Relaxed structures from a DFT study of Be on In's site next to Se on P's site in InP (F-43m)

They can include metastable forms, forms that only their symmetry keeps from distorting, and reference structures, such as a clean host or a free molecule. Many lattices were held, and may come from another functional. Learned potentials proposed many of the starting structures, and made any amorphous part.

A supercell with the defect (1 Be, 31 In, 31 P and 1 Se atoms), relaxed in r2SCAN:
64
Lattice="0 0 11.8134 0 11.8135 0 -11.8135 0 0" pbc="T T T"
In -5.903 0.001 0.01
In -0.013 0.011 0.01
In -8.849 2.955 0.009
In -5.894 5.895 0.011
In -8.856 8.869 0.015
In -2.954 8.868 0.006
P -10.304 1.461 1.499
P -4.423 1.48 1.477
P -7.358 4.401 1.505
P -1.475 4.43 1.476
P -10.333 7.382 1.483
P -4.44 7.411 1.501
P -7.377 10.341 1.484
P -1.5 10.353 1.501
In -11.8 2.957 2.949
In -8.774 0.037 3.011
In -5.912 2.893 3.014
In -8.85 5.897 2.951
In -2.953 5.917 2.952
In -5.877 8.941 3.008
In -0.008 8.869 2.95
In -3.008 11.809 3.008
P -1.475 1.485 4.423
P -10.304 4.407 4.445
P -4.424 4.431 4.427
P -7.359 7.386 4.421
P -1.497 7.412 4.443
P -10.333 10.364 4.416
P -7.2 1.318 4.589
P -4.58 10.51 4.569
Be -5.798 0.088 5.818
In -8.909 8.819 5.835
In -0.014 0.007 5.901
In -8.774 2.896 5.87
In -3.009 2.899 5.911
In -5.905 5.897 5.905
In -0.013 5.896 5.895
In -3.014 8.945 5.865
P -4.58 1.338 7.21
Se -7.258 10.463 7.257
P -10.333 1.491 7.357
P -7.378 4.423 7.379
P -1.499 4.405 7.367
P -10.336 7.384 7.391
P -4.418 7.39 7.361
P -1.488 10.346 7.374
In -3.013 0.042 8.775
In -5.877 2.9 8.778
In -2.954 5.9 8.85
In -0.023 8.872 8.848
In -8.908 0.072 8.901
In -0.008 2.957 8.854
In -8.856 5.892 8.851
In -5.846 8.82 8.901
P -7.358 1.486 10.334
P -1.497 1.465 10.309
P -10.333 4.424 10.339
P -4.439 4.406 10.308
P -7.389 7.382 10.338
P -1.48 7.383 10.336
P -10.336 10.329 10.335
P -4.417 10.359 10.33
In -2.954 2.955 11.803
In 0 5.909 11.812

A supercell with the defect (1 Be, 31 In, 31 P and 1 Se atoms), relaxed in HSE06:
64
Lattice="0 0 11.8134 0 11.8135 0 -11.8135 0 0" pbc="T T T"
In -5.903 0.001 0.01
In -0.013 0.011 0.01
In -8.849 2.955 0.009
In -5.894 5.895 0.011
In -8.856 8.869 0.015
In -2.954 8.868 0.006
P -10.304 1.461 1.499
P -4.423 1.48 1.477
P -7.358 4.401 1.505
P -1.475 4.43 1.476
P -10.333 7.382 1.483
P -4.44 7.411 1.501
P -7.377 10.341 1.484
P -1.5 10.353 1.501
In -11.8 2.957 2.949
In -8.774 0.037 3.011
In -5.912 2.893 3.014
In -8.85 5.897 2.951
In -2.953 5.917 2.952
In -5.877 8.941 3.008
In -0.008 8.869 2.95
In -3.008 11.809 3.008
P -1.475 1.485 4.423
P -10.304 4.407 4.445
P -4.424 4.431 4.427
P -7.359 7.386 4.421
P -1.497 7.412 4.443
P -10.333 10.364 4.416
P -7.2 1.318 4.589
P -4.58 10.51 4.569
Be -5.798 0.088 5.818
In -8.909 8.819 5.835
In -0.014 0.007 5.901
In -8.774 2.896 5.87
In -3.009 2.899 5.911
In -5.905 5.897 5.905
In -0.013 5.896 5.895
In -3.014 8.945 5.865
P -4.58 1.338 7.21
Se -7.258 10.463 7.257
P -10.333 1.491 7.357
P -7.378 4.423 7.379
P -1.499 4.405 7.367
P -10.336 7.384 7.391
P -4.418 7.39 7.361
P -1.488 10.346 7.374
In -3.013 0.042 8.775
In -5.877 2.9 8.778
In -2.954 5.9 8.85
In -0.023 8.872 8.848
In -8.908 0.072 8.901
In -0.008 2.957 8.854
In -8.856 5.892 8.851
In -5.846 8.82 8.901
P -7.358 1.486 10.334
P -1.497 1.465 10.309
P -10.333 4.424 10.339
P -4.439 4.406 10.308
P -7.389 7.382 10.338
P -1.48 7.383 10.336
P -10.336 10.329 10.335
P -4.417 10.359 10.33
In -2.954 2.955 11.803
In 0 5.909 11.812

A supercell with the defect (1 Be, 31 In, 31 P and 1 Se atoms), relaxed in PBEsol:
64
Lattice="0 0 11.8134 0 11.8135 0 -11.8135 0 0" pbc="T T T"
In -5.902 -0.001 0.011
In -0.016 0.011 0.009
In -8.85 2.955 0.011
In -5.896 5.891 0.011
In -8.855 8.87 0.015
In -2.955 8.865 0.007
P -10.303 1.458 1.5
P -4.423 1.48 1.477
P -7.357 4.397 1.508
P -1.475 4.431 1.476
P -10.332 7.382 1.483
P -4.441 7.409 1.5
P -7.377 10.342 1.486
P -1.503 10.353 1.501
In -11.798 2.959 2.946
In -0.008 8.87 2.949
In -8.77 0.04 3.014
In -5.911 2.888 3.019
In -8.85 5.897 2.951
In -2.953 5.917 2.952
In -5.876 8.941 3.008
In -3.011 11.809 3.009
P -1.476 1.487 4.42
P -10.302 4.406 4.446
P -4.424 4.43 4.427
P -7.357 7.384 4.42
P -1.496 7.412 4.441
P -10.336 10.369 4.413
P -7.192 1.308 4.599
P -4.588 10.515 4.571
Be -5.815 0.062 5.844
In -8.908 8.821 5.829
In -0.018 0.009 5.901
In -8.771 2.893 5.868
In -3.011 2.897 5.911
In -5.904 5.896 5.908
In -0.012 5.896 5.894
In -3.014 8.947 5.859
P -4.588 1.335 7.205
Se -7.249 10.473 7.248
P -10.336 1.496 7.353
P -7.378 4.421 7.379
P -1.501 4.404 7.365
P -10.336 7.386 7.39
P -4.414 7.39 7.358
P -1.492 10.347 7.373
In -3.014 0.047 8.773
In -5.876 2.899 8.779
In -0.023 8.874 8.847
In -8.908 0.079 8.899
In -0.008 2.961 8.854
In -8.855 5.893 8.85
In -2.953 5.901 8.85
In -5.842 8.821 8.899
P -7.356 1.487 10.337
P -1.497 1.466 10.307
P -10.331 4.425 10.339
P -4.439 4.406 10.308
P -7.387 7.383 10.338
P -1.478 7.384 10.336
P -10.335 10.331 10.334
P -4.413 10.361 10.331
In -2.953 2.955 11.802
In 0.001 5.909 11.812

A supercell with the defect (1 Be, 31 In, 31 P and 1 Se atoms), relaxed in RPBE:
64
Lattice="0 0 11.8134 0 11.8135 0 -11.8135 0 0" pbc="T T T"
In -5.902 0.001 0.011
In -0.017 0.011 0.01
In -8.849 2.955 0.01
In -5.897 5.89 0.013
In 0.001 5.909 -0.001
In -8.855 8.871 0.014
In -2.955 8.866 0.007
P -10.301 1.457 1.5
P -4.424 1.481 1.478
P -7.355 4.393 1.513
P -1.474 4.431 1.476
P -10.332 7.382 1.484
P -4.443 7.411 1.501
P -7.377 10.341 1.485
P -1.505 10.355 1.504
In -11.798 2.958 2.946
In -0.008 8.871 2.949
In -8.765 0.042 3.016
In -5.915 2.88 3.028
In -8.848 5.898 2.951
In -2.953 5.919 2.952
In -5.873 8.946 3.011
In -3.016 11.807 3.013
P -1.476 1.487 4.42
P -10.299 4.404 4.446
P -4.424 4.43 4.426
P -7.355 7.386 4.419
P -1.498 7.415 4.442
P -10.335 10.371 4.412
P -7.183 1.294 4.613
P -4.597 10.524 4.584
Be -5.815 0.061 5.845
In -8.907 8.824 5.829
In -0.019 0.008 5.9
In -8.764 2.891 5.865
In -3.016 2.893 5.913
In -5.903 5.896 5.907
In -0.012 5.896 5.891
In -3.017 8.951 5.859
P -4.597 1.323 7.196
Se -7.239 10.483 7.238
P -10.336 1.497 7.351
P -7.378 4.423 7.38
P -1.502 4.403 7.362
P -10.334 7.387 7.389
P -4.413 7.391 7.358
P -1.49 10.346 7.375
In -3.018 0.048 8.77
In -5.873 2.895 8.773
In -2.953 5.901 8.849
In -0.023 8.873 8.848
In -8.908 0.08 8.897
In -0.009 2.96 8.851
In -8.857 5.893 8.85
In -5.844 8.823 8.898
P -7.355 1.488 10.335
P -1.499 1.465 10.306
P -10.332 4.423 10.339
P -4.441 4.406 10.305
P -7.388 7.383 10.337
P -1.479 7.383 10.337
P -10.334 10.331 10.333
P -4.413 10.361 10.331
In -2.954 2.956 11.802
